First-principles data

Q: What does GGA-PBE give for orthorhombic MoW2Si6 in No. 21 (+2.4% biaxial strain in (100), no Poisson relaxation) (remark: without LO-TO splitting)?
A: The top zone-centre optical mode is 380 cm-1.

Q: What does r2SCAN meta-GGA give for trigonal Ni2Zr3CoSi3 in No. 156?
A: The density of electronic states g(E) within roughly 0.2 eV on either side of the Fermi level is 0.545 states/eV per atom.